Computed values

At the HSE06 on r2SCAN geometries level, an O atom (bonded to 1 In, 1 Ga and 1 Zn; 3.27 Å from the defect) at an O vacancy holding one H (charge +1; as H on metal; the missing O was bonded to 2 In and 1 Ga; nearest metals Ga at 1.9 Å, In at 2.3 Å, In at 2.6 Å, Zn at 2.8 Å and In at 3.1 Å) in non-crystalline InGaZnO4 formed by cooling at 270 kelvin per picosecond (remark: such values missed their lab check; a learned potential made the glass) shows a ¹⁷O quadrupolar coupling constant C_Q of 6.66 MHz.
According to optB88-vdW//r2SCAN+rVV10, bis(ethylcyclopentadienyl)ruthenium adsorbed on a full inhibitor layer of trimethoxy(phenyl)silane (bound by SiPh(OMe)3 + H* → SiC8H11O2* + CH4O; 2.1 per nm²), less one molecule per cell, on amorphous SiO2 with 4.1 OH per nm² (1.45 nm² cell) (remark: not checked against measurements; one patch of a glass that a learned potential made; the reference layer relaxed to a lower form; the slab has a lower form) has a non-dissociative adsorption energy (negative if bound) of -1.27 eV.
According to rev-vdW-DF2, surface-bound atomic hydrogen on ruthenium (10-10) (1.4 hydrogen atoms per square nanometre, energetically most favourable site) has a H vibrational frequency (lowest of three modes, frozen lattice) of 405 1/cm, a wavenumber ν̃ of the second highest of three localised hydrogen vibrations in a static lattice of 835 1/cm and a frozen-host frequency of the hardest of the three vibrational modes of the hydrogen atom of 1193 1/cm.
At the LDA level, wurtzite-type AlN with magnesium substituted on 25% and titanium on 25% of the cation sites (zero external stress, random alloy modelled by one Al24Mg12Ti12N48 SQS) shows a longitudinal bulk acoustic wave velocity along the c axis, open circuit of 8.29 km s⁻¹.
According to transition-state theory on optB88-vdW//r2SCAN+rVV10, MoO2Cl2 adsorbed on a full inhibitor layer of butyl(dimethylamino)dimethylsilane (bound by SiMe2(nBu)(NMe2) + H* → SiC6H15* + C2H7N; 2.7 per nm²) on amorphous Al2O3 with 7.2 OH per nm² (1.11 nm² cell, gas at 10 Pa) (remark: not checked against measurements; one patch of a glass that a learned potential made; the slab has a lower form; with estimated vibrations) has a log10 of the equilibrium fractional coverage of the molecular (non-dissociated) precursor state at 400 °C, ignoring its reactions of -9.1.
According to transition-state theory on r2SCAN+rVV10, the reaction Si-O + NH3 → Si-NH2 + H-O of one molecule with one Si-O bond in a-Si2N2O (for one representative 1.61 Å Si–O bond, attacked Si coordinated by 1 O and 3 N, leaving O by 2 Si, Si–O–Si angle 163°) (remark: not checked against measurements; a learned potential made the glass; other bonds change too; may be several orders of magnitude too high; the highest of 2 saddles; a higher saddle may lie on the way; no tunnelling or back reaction) has a log₁₀ k_eff (effective rate per bond in s⁻¹, equilibrium with 1 bar gas, 25 °C) of -46.4.
According to RPBE//rev-vdW-DF2, the reaction MoCp(CO)2* → Mo(CO)2* + (Cp)* on Mo(110) precovered with 11.4 O per nm² (1.75 nm² cell) (remark: the layer has a lower arrangement that the search missed; the barrier may be far too high, as the path may not begin at the reactant's lowest pose) has a barrier height from the adsorbed reactant to the transition state of 4.03 eV.
According to rev-vdW-DF2, BH2 adsorbed on the Ni(111) surface has a sum of net atomic Bader charges over the adsorbate of -0.08 e, a ΔΦ_ads at an area of 0.85 nm² per adsorbate of -0.02 eV and a wavenumber of the stiffest harmonic adsorbate mode of 2525 1/cm.
At the r2SCAN+rVV10 level, the polar orthorhombic Pca21 phase of HfO2 in which yttrium replaces 12.5% of the cations, filling consecutive cation planes normal to c one at a time, and 3.12% of the oxygen atoms are removed for charge balance (no applied stress or strain, modeled with a Hf28Y4O62 cell) (remark: a more distorted form of the stress-free polar phase is lower) shows a mean strain-clamped static permittivity, electronic plus ionic of 21.2, an ε_a at fixed strain (static, long axis) of 18.7, a static relative permittivity ε_r along the b axis at constant strain of 21.9 and an ε_c at fixed strain (static, polar axis) of 22.9.
According to LDA, anatase-type TiO2 with Ti-site co-doping by 1 Mg and 2 Ta per 16 formula units (lowest-energy configuration in the search, zero-stress geometry, symmetry P-4m2, a ≤ b along the parent anatase axes, single-domain crystal at constant strain, 0 K) (remark: the same calculation in r2SCAN+rVV10 missed its lab check) has a dielectric constant along b between fields of ±1 MV/cm of 50.2, an induced polarization ΔP along b at E = 1 MV/cm of 4.36 μC cm⁻² and an energy storage density at 1 MV/cm along b of 2.17 J/cm³.
At the scalar-relativistic CCSD(T) level, the Si + P system (two neutral atoms in free space) (pair energy minus the sum of the isolated-atom energies, lowest state found) (remark: not checked against measurements) shows a pair interaction energy at an interatomic distance of 0.9 Å of 83.71 eV, a pair interaction energy at an interatomic distance of 1 Å of 56.84 eV, a pair interaction energy at an interatomic distance of 1.1 Å of 38.23 eV, a pair interaction energy at an interatomic distance of 1.2 Å of 24.66 eV, a pair interaction energy at an interatomic distance of 1.3 Å of 14.77 eV and a pair interaction energy at an interatomic distance of 1.4 Å of 7.810 eV.
According to r2SCAN with HSE06 band edges, the Ni_Ga defect in α-gallium nitride (Δμ_i = 0 for all elements, relative to the elemental phases) (remark: not checked against measurements) has a defect formation enthalpy with the Fermi energy at midgap of 2.86 eV and a lowest-formation-energy charge state at midgap of 0.00 e.
At the DD-PBE0 on HSE06 geometries level, the V_Zn–Cu_Zn center in wurtzite zinc oxide (charge 0, spin 3/2, about C1 symmetry, nucleus: Zn with 4 O at 1.94 to 2.01 Å, 4.57 Å from the atom with the most spin) (remark: sensitive to the k-mesh) shows a ⁶⁷Zn electric quadrupole coupling e²qQ/h of 17.0 MHz and an integrated spin magnetization in the atom's Voronoi volume of 0.006 electrons.
At the r2SCAN+rVV10 level, a zero-bias MIM junction of FE Hf0.5Zr0.5O2(001) (Pca2_1) with Au(111) on both sides (single-domain ordered-alloy film of 8 cation layers, abrupt interfaces, fcc-Au coherently strained to the film, cubic fluorite as the polarization reference) (remark: the same calculation in HSE06 missed its lab check; an electrode reconstructed) shows a Schottky barrier for electrons Φ_Bn (P away from the contact) of 2.88 eV, a conduction-band offset from the electrode Fermi level (P toward the interface) of 2.86 eV, a hole Schottky barrier height with polarization pointing away from the interface of 1.79 eV and a p-type Schottky barrier with polarisation pointing towards the interface of 1.81 eV.
At the LDA on r2SCAN+rVV10 geometries level, a vacuum-separated Hf0.5Zr0.5O2 (111) slab containing 8 cation planes and constructed from the non-centrosymmetric orthorhombic structure (space group Pca2_1) (clean slab, c as the polar axis, Hf layers alternating with Zr layers) (remark: not checked against measurements; includes the effect of the field from its faces' net charge) shows a slab energy in excess of the bulk crystal divided by the total area of both surfaces of 1.684 J/m² and an E_rel (reference: bulk monoclinic P21/c) of 341.5 meV per cation.
According to rev-vdW-DF2 with HSE06 band edges, P on Te's site in α-As2Te3 in C2/m (on the 4i site with 3 As neighbours at a mean 2.80 Å, with the pure elements as reservoirs) (remark: not checked against measurements) has a defect formation enthalpy with the Fermi energy at midgap of 0.66 eV and a lowest-formation-energy charge state at midgap of -1 e.
According to HSE06, the H_i–N_As center in ZB gallium arsenide (most favourable atomic arrangement for each defect charge) has a P_min (q = 0), lowest principal value of the elastic dipole tensor P_ij (P > 0 for expansion) of -9.7 eV, an intermediate eigenvalue of the elastic dipole tensor in charge state 0 (positive for lattice expansion) of -9.7 eV and a highest principal component of the elastic dipole tensor, P_max (charge state 0, positive for expansion of the host) of 4.1 eV.
According to r2SCAN + Landauer transport, the planar fault with fault vector ≈ [0.59 -0.59 0.59] obtained by relaxing the 1/2[1 -1 1](1 2 1) APB in CsCl-type RuAl (remark: this method missed its lab check on pure metals' clean boundaries; it slid to another displacement vector as it relaxed) has an areal resistance of 1.19 fΩ m², an average electron reflection coefficient of 61.9 % and a ballistic Landauer conductance per unit area of 0.5205 ×10¹⁵ S/m².
According to r2SCAN, HfO2:Gd (Pca2₁, 6.25% cation-site substitution, 1.56% of O sites vacant for charge balance) ((001) film, +2% biaxial strain, one Hf30Gd2O63 SQS) (remark: not checked against measurements) has a mean strain-clamped static permittivity, electronic plus ionic of 24.8, an ε_zz^S (static, z along the film normal) of 26.0, an average high-frequency dielectric constant ε_∞ of 4.64, an ε_a at fixed strain (static, long axis) of 20.5, a static relative permittivity ε_r along the b axis at constant strain of 28.0 and an ε_c at fixed strain (static, polar axis) of 26.0.
According to B2GP-PLYP-D3(BJ)//ωB97X-D3(BJ), gaseous WO2Br⁻ (singlet, anion of: bromodioxotungsten) has a ΔE_elec(triplet − singlet) of 0.50 eV.
At the PBEsol level, vacancy-assisted diffusion of substitutional Pt on Rh sites in cubic rhodium metal in Fm-3m (path: the lowest for long-range travel) (remark: a rival form or path lies close; this method missed its lab check) shows a lowest eigenvalue of the saddle-point elastic dipole tensor relative to the orientation-averaged ground state (positive for lattice expansion) of -0.7 eV, a middle eigenvalue of ΔP = P_saddle − ⟨P_ground state⟩, with ⟨ ⟩ the average over orientations (positive for lattice expansion) of 2.1 eV and a maximum eigenvalue of the elastic dipole difference P_saddle − ⟨P_gs⟩, with ⟨ ⟩ the average over orientations (positive = expansive) of 14.3 eV.
At the r2SCAN ΔSCF level, a W atom (bonded to 1 N at 1.97 Å, 1 O at 2.09 Å and 8 W at 2.75 to 3.29 Å; bonded to the added N; in the electrode's outer plane) at interstitial N (1.7 Å into the monoclinic HfO2(010) from the electrode's outer plane) in a stack of monoclinic HfO2(010) film with W(110) top and bottom electrodes and 5.6 × 10¹⁴ cm⁻² of extra oxygen (remark: atoms' shifts narrowly missed their lab check; one small model of the interface; atoms move off their sites) shows a XPS binding-energy shift of W 4f from the same atom's defect-free value of 0.42 eV.
According to transition-state theory on ωB97M-V//r2SCAN+rVV10, HfCl4 adsorbed on a full inhibitor layer of butylamine (bound by BuNH2 → C4H11N*; 1.7 per nm²) on a-Si3N4 with an areal density of 4.3 per nm² for NH2 and 4.3 per nm² for NH (surface cell area 1.16 nm², p = 10 Pa) (remark: not checked against measurements; one patch of a glass that a learned potential made; the slab has a lower form; with estimated vibrations) has a log10 of the equilibrium fractional coverage of the molecular (non-dissociated) precursor state at 250 °C, ignoring its reactions of 0.0.
At the HSE06 level, interstitial Mo in InAl7N8 in Cm (an ordered alloy) (remark: a lower state may be missing; this method missed its lab check on levels) shows a PL FWHM (300 K, hole capture, initial charge +1) of 0.56 eV.